Simulation summary

compound	case	functional	remark	initial-state mean Bader charge of the surface titanium atoms that go on to bond 1 added F [e]	mean QTAIM (Bader) atomic charge of surface Ti in the modified surface, 1 added F attached [e]	mean d(Ti–O) of intact back bonds, pre-modification, surface Ti receiving 1 added F [Å]	mean bond distance from surface Ti carrying 1 added F to its back-bonded O neighbours, intact bonds, after modification [Å]
hydroxylated anatase TiO2(001), with 4.7 terminal OH per nm², after adsorbing 0.8 HF per nm²	1.28 nm² cell	r²SCAN+rVV10	a rebuilt layer, which a real surface needn't reach	2.32	2.34	1.958	1.966